Computed values

| compound | case | functional | remark | result |
|---|---|---|---|---|
| Cl_O defect in a-In-Ga-Zn-O with a cation ratio of In:Ga:Zn = 10:1:1 | 3-fold O site, pre-defect bonds to In of 2.01/2.12/2.14 Å | DD-PBE0 | a learned potential made the glass; not checked against measurements; one site in one model | E_CBM - E(+/-) -0.51 eV |
| +2 charge state of the peroxide created when holes self-trap in amorphous 2:1:2 In-Ga-Zn oxide | on atoms within a few Å of an O site at the top of the valence band, originally bonded to In at 2.06 Å, In at 2.08 Å, Zn at 2.09 Å, Zn at 2.20 Å | HISS | a learned potential made the glass; not checked against measurements, and a related check on crystals missed; one site in one model | E_CBM - E(2+/0) 2.13 eV; E(2+/0) - E_VBM 1.04 eV |
| oxygen interstitial in low-density a-InGaZnO₄ with a density of 4.75 g cm⁻³ | peroxide site, bond lengths at q = 0: O(1)–Ga 1.90 Å, O(1)–Ga 1.95 Å, O(2)–Zn 2.07 Å, O(2)–In 2.33 Å | HSE06 | a learned potential made the glass; not checked against measurements, and a related check on crystals missed; a single hole may be bound too weakly; one site in one model | E_CBM - E(0/-) 0.89 eV; E_CBM - E(-/2-) 1.24 eV; E(0/-) - E_VBM 1.83 eV; E(-/2-) - E_VBM 1.47 eV |
| interstitial H in amorphous In-Ga-Zn oxide (In:Ga:Zn = 3:1:1) | 168-atom sample no. 8 | HSE06 | a learned potential made the glass; not checked against measurements; the RPA puts such levels lower in energy | depth of the (+1/-1) level below the conduction band edge with each charge state at its most stable site and only the hydride counted at -1 -1.29 eV |
| a-In-Ga-Zn-O (In:Ga:Zn = 5:1:3) containing an O_i defect | at a site where it rests at charge 0 as a peroxide ion, with O bonded to In at 2.15 Å, In at 2.15 Å, Ga at 2.33 Å, and O bonded to Ga at 1.91 Å, In at 2.51 Å | HSE06 | a learned potential made the glass; not checked against measurements, and a related check on crystals missed; the RPA puts such levels lower in energy; one site in one model | E_CBM - E(0/2-) 0.70 eV |
| a-In-Ga-O (In:Ga = 1:1) containing an H_i defect | simulation cell of 180 atoms, sample ID 5 | r2SCAN | a learned potential made the glass; not checked against measurements; the RPA puts such levels lower in energy | depth of the (+1/-1) level below the conduction band edge with each charge state at its most stable site and only the hydride counted at -1 -1.14 eV |
| a-In-Ga-Zn-O (In:Ga:Zn = 1:3:6) containing an O_i defect | at a site where it rests at charge 0 as a peroxide ion, with O bonded to Ga at 1.92 Å, Zn at 2.02 Å, and O bonded to Zn at 2.05 Å, Zn at 2.06 Å, In at 2.65 Å | HSE06 (relaxed in HSE06) | a learned potential made the glass; not checked against measurements, and a related check on crystals missed; the RPA puts such levels lower in energy; one site in one model | E_CBM - E(0/2-) 1.16 eV |
| N_O defect in a-In-Ga-Zn-O with a cation ratio of In:Ga:Zn = 5:1:6 | site: O, original first shell: 3 Zn at 1.94/1.97/2.03 Å + 1 In at 2.10 Å | HSE06 | a learned potential made the glass; not checked against measurements, and a related check on crystals missed; a single hole may be bound too weakly; one site in one model | E_CBM - E(+/0) 0.38 eV; E_CBM - E(0/-) 0.43 eV; E(+/0) - E_VBM 1.73 eV; E(0/-) - E_VBM 1.68 eV |
| N_O defect in a-In-Ga-Zn-O with a cation ratio of In:Ga:Zn = 1:3:2 | 3-fold O site, pre-defect bonds to Ga of 1.87/1.87/1.88 Å | HSE06 | a learned potential made the glass; not checked against measurements, and a related check on crystals missed; the RPA puts such levels lower in energy; one site in one model | E_CBM - E(+/-) 1.43 eV |
| a-In-Zn-O (In:Zn = 5:1) containing an O_i defect | site hosting a peroxo group at defect charge 0, one O having In neighbors at 2.11 and 2.27 Å, its partner Zn at 2.15 Å and In at 2.23 and 2.23 Å | HSE06 (relaxed in HSE06) | a learned potential made the glass; not checked against measurements, and a related check on crystals missed; one site in one model | E_CBM - E(0/-) -0.14 eV; E_CBM - E(-/2-) 0.80 eV; E(0/2-) - E_VBM 1.65 eV; E(0/-) - E_VBM 2.12 eV; E(-/2-) - E_VBM 1.18 eV |
| V_O-2H complex in a-InZnO with In:Zn = 1:3 | mean of the values at the individual sites | HSE06 | a learned potential made the glass; not checked against measurements; the RPA puts such levels lower in energy | E_CBM - E(2+/0) -0.80 eV; energy of the conduction band minimum relative to the (+2/0) transition level, after any downhill hop at each charge -0.73 eV |
| an interstitial O2 molecule in amorphous In-Ga-Zn oxide (In:Ga:Zn = 2:1:1) | at a site beside a void where it rests at charge 0 as a triplet O2 molecule, with O bonded to In at 2.54 Å, In at 2.57 Å, and O bonded to no metal | r2SCAN | a learned potential made the glass; not checked against measurements, and a related check on crystals missed; one site in one model | E_CBM - E(0/-) 0.80 eV |
| interstitial O in amorphous In-Ga-Zn oxide (In:Ga:Zn = 3:2:1) | at a site where it rests at charge 0 as a peroxide ion, with O bonded to Ga at 1.89 Å, Ga at 2.06 Å, and O bonded to Ga at 2.08 Å, In at 2.15 Å, In at 2.34 Å | r2SCAN | a learned potential made the glass; not checked against measurements, and a related check on crystals missed; a single hole may be bound too weakly; one site in one model | E_CBM - E(0/-) 0.51 eV; E_CBM - E(-/2-) 0.45 eV; E(0/-) - E_VBM 0.94 eV; E(-/2-) - E_VBM 1.00 eV |
| substitutional N at the O site in amorphous Ga₂O₃ | 3-fold O site, pre-defect bonds to Ga of 1.84/1.84/1.91 Å | r2SCAN | a learned potential made the glass; not checked against measurements, and a related check on crystals missed; the RPA puts such levels lower in energy; one site in one model; may include the glass's own relaxation | E_CBM - E(+/-) 1.72 eV |
| interstitial O in amorphous In-Ga oxide (In:Ga = 2:1) | at a site where it rests at charge 0 as a peroxide ion, with O bonded to Ga at 1.90 Å, In at 2.28 Å, and O bonded to Ga at 1.89 Å, In at 2.48 Å | HSE06 | a learned potential made the glass; not checked against measurements, and a related check on crystals missed; a single hole may be bound too weakly; one site in one model; a lower form of another sort isn't counted | E_CBM - E(0/-) 0.24 eV; E_CBM - E(-/2-) 1.07 eV; E(0/-) - E_VBM 2.14 eV; E(-/2-) - E_VBM 1.32 eV |
| interstitial O₂ molecule in a-InGaO with In:Ga = 1:2 | mean over sites next to voids | HSE06 | a learned potential made the glass; not checked against measurements, and a related check on crystals missed | E_CBM - E(0/2-) 0.80 eV; E_CBM - E(0/-) 0.96 eV; E_CBM - E(-/2-) 0.63 eV |
| N_O defect in a-In-Ga-Zn-O with a cation ratio of In:Ga:Zn = 4:1:1 | original O-site coordination: 1 Ga + 2 In at 1.82, 2.11 and 2.17 Å, respectively | HSE06 | a learned potential made the glass; not checked against measurements, and a related check on crystals missed; the RPA puts such levels lower in energy; one site in one model | E_CBM - E(+/-) 0.57 eV |
| carbon adatom on free-standing monolayer hexagonal BN | - | dielectric-dependent range-separated hybrid r²SCAN | the conduction band edge is a weakly bound state; such values missed their lab check | E_CBM - E(+/0) 5.80 eV; E_CBM - E(0/-) 3.02 eV; E_CBM - E(-/2-) 0.74 eV |
| N_O defect in a-In-Ga-Zn-O with a cation ratio of In:Ga:Zn = 2:3:1 | O site originally coordinated by two Ga at 1.87 and 2.04 Å and two In at 2.26 and 2.41 Å | r2SCAN | a learned potential made the glass; not checked against measurements, and a related check on crystals missed; the RPA puts such levels lower in energy; one site in one model; may include the glass's own relaxation | E_CBM - E(+/-) 1.06 eV |
| a-In-Ga-O (In:Ga = 1:5) containing an O_i defect | at a site where it rests at charge 0 as a peroxide ion, with O bonded to Ga at 1.96 Å, Ga at 1.98 Å, and O bonded to In at 2.06 Å, In at 2.26 Å | HSE06 (relaxed in HSE06) | a learned potential made the glass; not checked against measurements, and a related check on crystals missed; one site in one model | E_CBM - E(0/-) 1.00 eV; E_CBM - E(-/2-) 1.84 eV; E(0/2-) - E_VBM 1.66 eV; E(0/-) - E_VBM 2.08 eV; E(-/2-) - E_VBM 1.24 eV |
| interstitial O in amorphous Ga-Zn oxide (Ga:Zn = 1:5) | at a site where it rests at charge 0 as a peroxide ion, with O bonded to Zn at 2.03 Å, Zn at 2.04 Å, and O bonded to Zn at 1.90 Å, Zn at 2.16 Å | HISS | a learned potential made the glass; not checked against measurements, and a related check on crystals missed; one site in one model | E_CBM - E(0/2-) 1.76 eV; E(0/2-) - E_VBM 1.65 eV |
| N_O defect in a-Ga-Zn-O (Ga/Zn = 2/1) | O site originally coordinated by two Ga at 1.85 and 1.92 Å and two Zn at 2.20 and 2.24 Å | HISS | a learned potential made the glass; not checked against measurements, and a related check on crystals missed; one site in one model; may include the glass's own relaxation | E_CBM - E(+/-) 1.89 eV; E(+/-) - E_VBM 2.35 eV |
| interstitial O in amorphous In-Zn oxide (In:Zn = 1:2) | at a site where it rests at charge 0 as a peroxide ion, with O bonded to Zn at 1.99 Å, In at 2.13 Å, Zn at 2.45 Å, and O bonded to Zn at 2.08 Å, In at 2.30 Å, In at 2.31 Å | HSE06 | a learned potential made the glass; not checked against measurements, and a related check on crystals missed; the RPA puts such levels lower in energy; one site in one model; includes a lasting rearrangement of the glass | E_CBM - E(0/2-) 0.79 eV |
| interstitial O₂ molecule in a-InGaO with In:Ga = 3:1 | void-adjacent site where it sits as triplet O₂ in charge state 0, one O not bonded to any metal, the other bonded to In at 2.49 Å | r2SCAN | a learned potential made the glass; not checked against measurements, and a related check on crystals missed; one site in one model; in a larger cell the conduction band may take its electrons | E_CBM - E(0/-) 0.05 eV; E_CBM - E(-/2-) -0.19 eV |